Simulation summary

Calculations on H-adatom-decorated Hf_Mo in isolated 1L 2H-MoSe$_2$ with rev-vdW-DF2 (remark: depends on the cell's size; the same atoms are lower as another defect; such values missed their lab check) yield a transition level above valence band (+1/0) of -0.23 eV, a transition level below conduction band (+1/0) of 1.72 eV and a transition level relative to the vacuum level (+1/0) of -5.76 eV.

With LAK ΔSCF on r²SCAN geometries, we obtain for a Ga atom (neighbours O at 1.95, 1.96, 1.97, 2.11 and 2.13 Å; H at 1.61 Å; nearest metal Zn at 2.77 Å; 1.61 Å from the defect) at interstitial H (charge -1; as H on metal; nearest metals Ga at 1.6 Å, In at 2.6 Å, Ga at 2.7 Å, Zn at 2.7 Å and Ga at 2.8 Å) in amorphous In-Ga-Zn oxide (In:Ga:Zn = 2:1:1) (remark: not checked against measurements; a learned potential made the glass; usually not the lowest form at this charge; without the cell's charged background, about 0.2 eV higher per unit of positive charge) a core-level Ga 2p binding-energy shift (relative to its element's mean in the defect-free film) of -0.78 eV.

Calculations on an O atom (neighbours Ga at 1.86 Å (which has 4 O), Ga at 1.93 Å (4 O), Ga at 1.97 Å (4 O); 1.86 Å from the defect) at an O vacancy (charge +2; the missing O was bonded to 2 Ga and 1 Zn; nearest metals Ga at 2.0 Å, Ga at 2.4 Å, Zn at 2.7 Å, Ga at 3.5 Å and Ga at 3.7 Å) in amorphous Ga-Zn oxide (Ga:Zn = 1:1) (1 eV broadening, energy scale calibrated to ZnO's measured peak) with r²SCAN with half a core hole (remark: not checked against measurements; a learned potential made the glass) yield a peak cross-section of the O K-edge absorption (1st of 3 peaks) of 1.05 Mb, a peak cross-section of the O K-edge absorption (2nd of 3 peaks) of 1.22 Mb and a peak cross-section of the O K-edge absorption (3rd of 3 peaks) of 0.55 Mb.

Calculations on Se-site-doped 2H-WSe$_2$ (P63/mmc) with an atomic ratio F/(Se + F) of 1% (3.2×10²⁰ cm⁻³) (bulk layered material, dopants in the neutral charge state, periodically repeated, pristine-host r2SCAN+rVV10 cell, Cs (m) point symmetry at the dopant site, without SOC) with LAK on r²SCAN+rVV10 geometries (remark: not checked against measurements; another form is close in energy, and other methods may prefer it; other states lie between the host-like edges) yield a computed gap between the doped cell's filled and empty bands (at the sampled k-points) of 0.974 eV.

Calculations on the gas-phase dissociation FeCpEt(CO)2⁺ → FeCp(CO)2⁺ + C2H5 with ωB97M-V//ωB97X-D3(BJ) (remark: not checked against measurements) yield a dissociation energy at 0 K of 1.33 eV.

Calculations on a C atom (in C9H24N3O3Zr; bonded to 2 H, N and C; one of 2 alike) of the adsorbed product of the step O-Zr(NEtMe)3* + O3 → O-Zr(NEtMe)2(NMeCHMe-OOOH)* (earlier: Zr(NEtMe)4 binds at O-H and loses NEtMe as HNEtMe) on α-cristobalite SiO$_2$(101) slab with single (Q3) silanols at a coverage of 4.9 nm⁻² (θ = 0.61 nm⁻²) with PBEsol ΔSCF on r²SCAN+rVV10 geometries (remark: not checked against measurements; the product may have lower forms) yield a core-level C 1s binding-energy shift (relative to C bonded to 2 H, N and C in gaseous Zr(NEtMe)4) of -0.07 eV.

Calculations on the N$_{\mathrm{O}}$-V$_{\mathrm{Al}}$ associate in theta-alumina (charge -1, spin 1/2, on the Al site with 4 O at a mean 1.77 Å and the O site with 3 Al at a mean 1.79 Å, about C1 symmetry, nucleus: Al with 5 O at 1.82 to 1.97 Å and 1 N at 2.02 Å, part of the defect, 2.02 Å from the atom with the most spin) with r²SCAN on HSE06 geometries (remark: this charge is never the stable one; the sign means little, as η is near 1) yield a quadrupole coupling eQVzz/h of ²⁷Al of -5.26 MHz.

With r²SCAN+rVV10, we obtain for the band of the Ge-H stretch of GeH2 bonded to C and Si (the higher in wavenumber of 2 such; one mode per cell) at the reacting site after the step GeH3CH3(g) → GeH2CH3* + H* (at the two atoms of one dimer (bare Si and bare Si)) on clean Si(001)-(2×1) surface (2.4 nm² per periodic cell) (remark: not checked against measurements; the product may have lower forms) an infrared intensity (per cell, field normal to the surface) of 32 km/mol.

Calculations on Al(CH$_3$)$_2$ on Al/Co-terminated CoAl(110) with 3.3 preadsorbed CH$_2$CHCH$_2$ per nm² (slab cell with a surface area of 0.91 nm²) with r²SCAN+rVV10//rev-vdW-DF2 (remark: the same calculation in rev-vdW-DF2 missed its lab check on clean surfaces; the slab's lower magnetic state isn't used) yield a formation energy (against Al(s), CH4(g) and H2(g)) of -0.09 eV.

With r2SCAN meta-GGA, we obtain for the Zn$_{\mathrm{Cu}}$-H$_{\mathrm{i}}$ associate in cuprite cuprous oxide (charge 0, atom: O with 3 Cu at 1.82 to 1.92 Å and 1 Zn at 1.95 Å, 1.9 Å from the defect) a Bader charge of O (ground state) of -1.14 e and a change in the Bader charge of O (from the perfect crystal) of -0.04 e.

With RPBE-D3//r²SCAN+rVV10, we obtain for RuCp2 adsorbed on bare monoclinic ZrO2(001) (coverage 0.93 per nm², intact) (remark: not checked against measurements; the surface is metastable, as it has a lower form; a bond of the surface opens) an adsorption energy (negative if bound) of -0.89 eV.

Calculations on wz-ZnO with Sn and compensating vacancies on 4.17% and 4.17% of the cation lattice sites, respectively (zero stress, single Zn$_{44}$Sn$_2$O$_{48}$ SQS, lowest-energy unconstrained switching path found, 48 f.u. reversed) with r2SCAN meta-GGA (remark: not checked against measurements) yield a switching barrier of 46.9 meV per formula unit.

With HSE06-D3(BJ) on r²SCAN+rVV10 geometries, we obtain for one Se atom on free-standing monolayer h-BN with a four-atom hole (one B and its three neighbours) (where it comes down on the surface) (remark: bonds of the sheet break open) a computed gap between the filled and empty levels at Γ (in a periodic sheet of 68 atoms) of 4.03 eV.

Calculations on the reaction Cu(P(CH3)3)(acac)* → Cu(P(CH3)3)* + acac* on Al-terminated θ-CuAl2(001) precovered with 15.9 Al per nm² (1.83 nm² cell, acac: acetylacetonate) with harmonic transition-state theory on RPBE//rev-vdW-DF2 (remark: an adsorbed state may be short-lived; the saddle has no imaginary mode on a rigid slab; may be too fast, as any rise to the separated fragments isn't counted) yield a log10 of the forward rate constant in s⁻¹ (200 °C) of 13.0, a log10 of the forward rate constant in s⁻¹ (300 °C) of 13.1 and a log10 of the forward rate constant in s⁻¹ (400 °C) of 13.1.

With r²SCAN+rVV10, we obtain for a shorted capacitor of polar (Pca21) HfO2 (001) between Si-ended MoSi2(001) electrodes (8 cation planes thick, tetragonal MoSi2 strained to fit the film, abrupt single-domain model, polarization counted from cubic fluorite, polarized from bottom to top, with one O moved from the film's outermost layer into the electrode at the bottom interface, one per 52 Å², neutral cell, planes counted from the interface that the polarization points away from) (remark: not checked against measurements) a density of states at the Fermi level in cation plane 7 of 0.0087 per eV per cation and a density of states at the Fermi level in cation plane 8 of 0.12 per eV per cation.

Calculations on MoO$_2$ adsorbed on Mo(321) (slab cell with a surface area of 1.11 nm²) with r²SCAN+rVV10//rev-vdW-DF2 (remark: not checked against measurements) yield a mean adsorption energy per adsorbate (negative if bound) (0.9 per nm²) of -8.03 eV, a mean adsorption energy per adsorbate (negative if bound) (2.7 per nm²) of -8.25 eV, a mean adsorption energy per adsorbate (negative if bound) (3.6 per nm²) of -8.14 eV, a mean adsorption energy per adsorbate (negative if bound) (4.5 per nm²) of -7.97 eV, a mean adsorption energy per adsorbate (negative if bound) (5.4 per nm²) of -7.84 eV and a mean adsorption energy per adsorbate (negative if bound) (8.1 per nm²) of -6.97 eV.

With rev-vdW-DF2, we obtain for fluorine ingress at the (111) face of iridium (the most weakly bound atom of an adsorbed layer of 10.3 F atoms/nm² (6 per cell), with the others left on the surface, from its most stable site on the surface to that 2.15 to 4.3 Å deep) (remark: not checked against measurements; rough, as the saddle is mainly a motion of other atoms; the saddle leads to a state with a displaced host atom) a zero-point correction to the barrier of -0.01 eV.

Calculations on Ge$_{\mathrm{Si}}$ in Ti$_3$SiC$_2$ (titanium silicon carbide) (space group No. 194) with r2SCAN meta-GGA yield a Bader charge of Ge of -1.00 e, a magnetic moment of Ge of 0 μB, a relaxation volume of 1.7 Å³, a shortest Ge-Ti distance of 2.70 Å and a shortest Ge-Si distance of 3.09 Å.

With r2SCAN meta-GGA, we obtain for Si$_{\mathrm{Y}}$ in cubic yttrium oxide (space group No. 206) (6-fold O-coordinated Y site, mean distance 2.28 Å, total magnetic moment 0 μB for q = -1 and 1 μB for q = -2, metastable configuration for q = -1) (remark: it has rearranged away from the named sites; the host also self-traps holes; such energies were too low in their lab check) a vertical emission energy if radiative (hole capture at charge -2) of 3.02 eV.

With r²SCAN+rVV10, we obtain for Zr adatom at a close-packed W(110) step (remark: this method missed its lab check on barriers; the slab's magnetism may be an artefact) a hopping barrier on the upper terrace of 0.473 eV, a hopping barrier along the step's foot of 0.586 eV, a barrier for descending the step by a hop, from its upper edge of 1.740 eV, a Ehrlich-Schwoebel barrier by a hop (descent saddle less terrace saddle) of 1.715 eV, a barrier for descending the step by exchange, from its upper edge of 1.803 eV and a Ehrlich-Schwoebel barrier by exchange (descent saddle less terrace saddle) of 1.779 eV.

With r²SCAN+rVV10, we obtain for the etch step *RuCl + *Cl → RuCl2(g) (the Ru is an adatom, and takes Cl from the terrace) on RuAl(110) with 6.0 Cl per nm² on its terrace (1.00 nm² cell) (remark: not checked against measurements; its electronic state is in doubt; r2SCAN+rVV10's magnetism here may be an artefact) a reaction energy (to the adsorbed product in its lowest form found) of -0.02 eV.

Calculations on an In atom (bonded to 5 O; to 6 O without the defect; 2.22 Å from the defect) at an O vacancy (charge +2; the missing O was bonded to 2 In and 2 Zn; nearest metals In at 2.1 Å, In at 2.2 Å, Zn at 2.4 Å, Zn at 2.7 Å and Zn at 3.3 Å) in amorphous In-Zn oxide (In:Zn = 1:1) with LAK on r²SCAN geometries (remark: such values missed their lab check, which had only other elements; a learned potential made the glass) yield a quadrupole coupling C_Q of ¹¹⁵In of 209 MHz.

Calculations on the insertion reaction WOCl$_4$ + SiHCl → WO(SiHCl$_2$)Cl$_3$ in the gas phase with ωB97X-D3(BJ) yield a W-Cl distance (broken bond, in the product) of 3.92 Å, a W-Cl Mayer bond order (broken bond, in the product) of 0.03, a W-Si distance (new bond in the product) of 2.56 Å, a W-Si Mayer bond order (new bond in the product) of 0.83, a Si-Cl distance (new bond in the product) of 2.04 Å and a Si-Cl Mayer bond order (new bond in the product) of 1.19.

With rev-vdW-DF2 on r²SCAN+rVV10 geometries, we obtain for the reaction S-S + HBr → S-Br + H-S of one molecule with one S-S bond in a-GeS$_2$ (lowest of all such bonds tested) (remark: the same calculation in r2SCAN+rVV10 missed its lab check on reaction energies; a learned potential made the glass) a reaction energy (from the free gas and the empty glass, negative if favourable) of -0.61 eV.